First-principles data

DFT-LDA predicts that KYRuH6 [F-43m] has a formation energy of -0.6 eV/atom.
r²SCAN gives tetragonal In4GeP2S [I-42m] a formation energy of -0.4 eV/atom.
GGA-PBEsol gives monoclinic HgPbSn2Te4 (mercury lead tin telluride) [P2/m] a formation energy of -0.2 eV/atom.
rSCAN gives tetragonal intermetallic Ta2AuAl [P4/mmm] a formation energy of -0.2 eV/atom.
mBEEF predicts that tetragonal Al4Ge (aluminum germanide) [I4/m] has a formation energy of 0.1 eV/atom.
r²SCAN gives La2Pd2ZnHgGa4 [C222] a formation energy of -0.7 eV/atom.
r²SCAN predicts that orthorhombic intermetallic ScZnGaIn [Pmmm] has a formation energy of -0.4 eV/atom.
rev-vdW-DF2 predicts that rhombohedral intermetallic CoNi2Al [R-3m] (remark: doubtful: it includes the strain energy of another functional's geometry) has a formation energy of -0.1 eV/atom.
OFR2 predicts that trigonal InGa3Al2As6 (indium gallium aluminum arsenide) [P3m1] has a formation energy of -0.4 eV/atom.
GGA-PBEsol predicts that InGaAl2P4 [P-4m2] has a formation energy of -0.4 eV/atom.
revTPSS gives AgCdIrH6 [F-43m] a formation energy of 0.1 eV/atom.
BEEF-vdW predicts that hexagonal Sc3AuZn3Si2 (scandium gold zinc silicide) [P-62m] has a formation energy of -0.6 eV/atom.
GGA-PBEsol gives orthorhombic Ba2SrCaS4 (barium strontium calcium sulfide) [Cmmm] a formation energy of -2.1 eV/atom.
mBEEF gives monoclinic SrYAgSe3 (strontium yttrium silver selenide) [C2/m] a formation energy of -1.7 eV/atom.
As measured, SrZrO3 (Pnma) has a formation enthalpy of -1767.3 kJ/mol (298 K). r²SCAN gives rhombohedral SrZrO3 (strontium zirconium oxide) [R-3] a formation energy of -3.5 eV/atom.
DFT-LDA gives orthorhombic TaSb2 (tantalum antimonide) [Immm] (remark: doubtful: it includes the strain energy of another functional's geometry) a formation energy of 0.6 eV/atom.
MS-PBEl predicts that cubic intermetallic Ni2GaAl [Fm-3m] has a formation energy of -0.6 eV/atom.
OFR2 predicts that tetragonal intermetallic PtRh4Ti5 [P4/mmm] has a formation energy of -0.7 eV/atom.
SCAN predicts that tetragonal In2SeI4 [I4/mmm] (remark: doubtful: it includes the strain energy of another functional's geometry) has a formation energy of -0.4 eV/atom.
rev-vdW-DF2 gives hexagonal ZnWN2 (zinc tungsten nitride) [P63mc] a formation energy of -0.5 eV/atom.
TM gives cubic Sr6SnS8 (strontium tin sulfide) [Fm-3m] a formation energy of -1.9 eV/atom.
GGA-PBEsol gives orthorhombic Mg2HgO3 (magnesium mercury oxide) [Pmmm] a formation energy of -1.8 eV/atom.
r²SCAN gives monoclinic Sn3TaSe6Te2 [P2/m] (remark: doubtful: it includes the strain energy of another functional's geometry) a formation energy of -0.4 eV/atom.
HSE predicts that SrMgO2 [P4/mmm] has a formation energy of -2.4 eV/atom.